Crystal & Symmetry & Functional & Magnetization M [μB per atom] \\
\hline
SiI2 & P-3m1 & rev-vdW-DF2 & 0.00 \\